Calculated properties

According to HSE06+BSE, CsI [P63/mmc] has a binding energy of the lowest zero-momentum exciton of 0.760 eV, an E_opt (first bright exciton) of 4.055 eV and a refractive index n at 589 nm with electron-hole interaction of 1.886. Experiment gives CsI (Pm-3m) a refractive index of 1.788 (at 589 nm, 298 K). At the HSE06+BSE level, scheelite-type HfSiO4 [I41/a] (+2.4% biaxial strain in the (110) plane) shows a binding energy of the lowest zero-momentum exciton of 0.882 eV, an E_opt (first bright exciton) of 5.829 eV and a refractive index n at 589 nm with electron-hole interaction of 2.060. At the HSE06+BSE level, Si2S3O [C2] (biaxially strained by +2% in the (010) plane) shows a binding energy of the lowest zero-momentum exciton of 0.568 eV, an E_opt (first bright exciton) of 3.920 eV and a refractive index n at 589 nm with electron-hole interaction of 2.270. According to HSE06+BSE, RbLiSnCl6 [P312] has a binding energy of the lowest zero-momentum exciton of 1.953 eV and an E_opt (first bright exciton) of 2.938 eV.